Simulation summary

Q: What does MS-PBEl give for the Pt-Ni compound Pt7Ni2 in P-31m, no. 162 (spin-polarized, FM)?
A: The density of electronic states g(E) within roughly 0.4 eV on either side of the Fermi level is 0.924 states/eV per atom, the spin polarisation of the electronic states near the Fermi level is -22.16 % and the maximum local spin moment is 1.213 Bohr magnetons.

Q: What does HSE06 give for Ge4Si5C3 in P3m1, no. 156 (biaxial ε_∥ = -0.8%, (0001) plane)?
A: The density of electronic states g(E) within roughly 0.4 eV on either side of the Fermi level is 0.071 states/eV per atom.

Task: estimate the OFR2 result for CrMoP2 (chromium molybdenum phosphide) in P-6m2, no. 187 (P-6m2 ordered phase, 6% dissimilar pairs).
Answer: density of electronic states g(E) within roughly 0.4 eV on either side of the Fermi level 0.532 states/eV per atom

Task: estimate the LDA (VWN) result for HfTiPt9In in I4/mmm (at 2 GPa).
Answer: density of electronic states g(E) within roughly 0.4 eV on either side of the Fermi level 0.412 states/eV per atom

Q: What does MS-B86bl give for MnTa2S2Se4 in P3m1, no. 156 (spin-polarized, FM)?
A: The density of electronic states g(E) within roughly 0.4 eV on either side of the Fermi level is 0.526 states/eV per atom, the spin polarisation of the electronic states near the Fermi level is 1.11 % and the maximum local spin moment is 3.245 Bohr magnetons.

Task: estimate the PBEsol result for PbSi2 (lead silicide) in P3m1, no. 156.
Answer: density of electronic states g(E) within roughly 0.4 eV on either side of the Fermi level 0.163 states/eV per atom

Q: What does PBEsol give for the Pu-Al compound PuAl3 in R-3m, no. 166 (remark: not the ground state)?
A: The density of electronic states g(E) within roughly 0.4 eV on either side of the Fermi level is 1.671 states/eV per atom, the spin polarisation of the electronic states near the Fermi level is 72.41 % and the maximum local spin moment is 4.802 Bohr magnetons.

Task: estimate the PBEsol result for BaBiO3 in Pm-3m (at 4.5 GPa) (remark: doubtful: the cells may differ in a second way, such as a distortion that only some of them made, so their differences needn't come from the stated change).
Answer: density of electronic states g(E) within roughly 0.4 eV on either side of the Fermi level 0.141 states/eV per atom

Task: estimate the rMS-RPBEl result for Zr2Si in Pnma.
Answer: density of electronic states g(E) within roughly 0.4 eV on either side of the Fermi level 0.951 states/eV per atom

Q: What does LDA give for Mn8Te3Se5 in Cm, no. 8 (remark: not the ground state)?
A: The density of electronic states g(E) within roughly 0.4 eV on either side of the Fermi level is 0.937 states/eV per atom, the spin polarisation of the electronic states near the Fermi level is -6.95 % and the maximum local spin moment is 3.042 Bohr magnetons.

Q: What does r2SCAN give for Co2Pt5Ir3Si5 (cobalt platinum iridium silicide) in R3m, no. 160 (lattice fixed to that of Co2Pt5Ni3Si5)?
A: The density of electronic states g(E) within roughly 0.4 eV on either side of the Fermi level is 0.695 states/eV per atom.

Task: estimate the HSE06 result for the Sr-Au-Sn-Pb compound Sr3Au2Sn3Pb in P-1, no. 2 (P1 ordered phase, 0% dissimilar pairs).
Answer: density of electronic states g(E) within roughly 0.4 eV on either side of the Fermi level 0.333 states/eV per atom

Task: estimate the r2SCAN+D3(BJ) result for TaSn3Se8 (tantalum tin selenide) in P-3m1, no. 164 (lattice fixed to that of TaSn3S8).
Answer: density of electronic states g(E) within roughly 0.4 eV on either side of the Fermi level 0.171 states/eV per atom

Task: estimate the r2SCAN result for V2Co4PtGeSi4 in I4mm (at 2.5 GPa).
Answer: density of electronic states g(E) within roughly 0.4 eV on either side of the Fermi level 0.403 states/eV per atom, spin polarisation of the electronic states near the Fermi level 24.75 % and maximum local spin moment 0.735 Bohr magnetons

Q: What does TM give for the Nb-Cu-Co-Al compound NbCu2CoAl2 in Pmma, no. 51 ([010] axis strained uniaxially by -2%)?
A: The density of electronic states g(E) within roughly 0.4 eV on either side of the Fermi level is 0.555 states/eV per atom.

Q: What does r2SCAN+rVV10+SOC give for TaHf7N4 (tantalum hafnium nitride) in P3m1, no. 156?
A: The density of electronic states g(E) within roughly 0.4 eV on either side of the Fermi level is 0.522 states/eV per atom.

Task: estimate the HSE06 result for the Ti-Ni-Ag-Al compound Ti3Ni2AgAl15 in Cm, no. 8.
Answer: density of electronic states g(E) within roughly 0.4 eV on either side of the Fermi level 0.365 states/eV per atom

Q: What does PBEsol give for CdZnCu2Mg4Ba2 in P4mm, no. 99 (remark: doubtful)?
A: The density of electronic states g(E) within roughly 0.4 eV on either side of the Fermi level is 0.607 states/eV per atom.

Task: estimate the PBEsol result for W5Si3 in I4/mcm (-0.8% biaxial strain in the (110) plane).
Answer: density of electronic states g(E) within roughly 0.4 eV on either side of the Fermi level 0.552 states/eV per atom, strain energy per atom 2.984 meV/atom and avg. in-plane stress (+ = tension) -4.336 GPa

Task: estimate the PBEsol result for In3AsSb2 in P-3m1 (-0.8% uniaxial strain along [0001]).
Answer: density of electronic states g(E) within roughly 0.4 eV on either side of the Fermi level 0.528 states/eV per atom

Q: What does r2SCAN give for C12H16Cl2AuN4O2 in P-1, no. 2 (remark: doubtful: a missing or small moment may come from starting with too little spin, or none)?
A: The density of electronic states g(E) within roughly 0.4 eV on either side of the Fermi level is 0.074 states/eV per atom.

Q: What does PBEsol+SOC give for UPt2Ge2 in I4/mmm?
A: The density of electronic states g(E) within roughly 0.4 eV on either side of the Fermi level is 1.473 states/eV per atom, the maximum local spin moment is 1.851 Bohr magnetons and the maximum absolute local orbital moment is 2.637 Bohr magnetons.

Task: estimate the HSE06 result for SrCa5Pt3Li3 in Cm (at 1 GPa) (remark: doubtful: the average over energy may be far from the value at the Fermi level itself, and can even change the other way).
Answer: density of electronic states g(E) within roughly 0.4 eV on either side of the Fermi level 0.454 states/eV per atom

Q: What does BEEF-vdW give for anticotunnite Mg2Si?
A: The density of electronic states g(E) within roughly 0.4 eV on either side of the Fermi level is 0.213 states/eV per atom.

Q: What does vdW-DF3-opt2 give for Ir2Bi5O12 (iridium bismuth oxide) in C2/m, no. 12 (+2.25% [001]/[010] shear strain)?
A: The density of electronic states g(E) within roughly 0.4 eV on either side of the Fermi level is 0.327 states/eV per atom.

Q: What does PBEsol give for the La-Ni-Au-In compound La12NiAuIn4 in P-62m, no. 189?
A: The density of electronic states g(E) within roughly 0.4 eV on either side of the Fermi level is 1.140 states/eV per atom.

Task: estimate the PBEsol result for Mg3Cu2Cd2P4 (magnesium copper cadmium phosphide) in P-3m1, no. 164.
Answer: density of electronic states g(E) within roughly 0.4 eV on either side of the Fermi level 0.080 states/eV per atom

Task: estimate the HSE06 result for the Hf-Nb-In compound HfNb3In2 in P1, no. 1.
Answer: density of electronic states g(E) within roughly 0.4 eV on either side of the Fermi level 0.538 states/eV per atom

Task: estimate the revTPSS result for the Y-Zn compound Y2Zn17 in R-3m, no. 166.
Answer: density of electronic states g(E) within roughly 0.4 eV on either side of the Fermi level 0.241 states/eV per atom

Task: estimate the r2SCAN+rVV10 result for MoNbSeTe3 in P-6m2, no. 187 ([1-100] axis strained uniaxially by -0.75%).
Answer: density of electronic states g(E) within roughly 0.4 eV on either side of the Fermi level 0.528 states/eV per atom, strain energy per atom 0.527 meV/atom and uniaxial stress σ (positive in tension) -0.819 GPa

Task: estimate the PBEsol result for Sc8B2N2Se3S in C2/m, no. 12.
Answer: density of electronic states g(E) within roughly 0.4 eV on either side of the Fermi level 0.247 states/eV per atom

Task: estimate the PBEsol+D3 result for Sr2Ge3Se8 in C2/m, no. 12.
Answer: density of electronic states g(E) within roughly 0.4 eV on either side of the Fermi level 0.304 states/eV per atom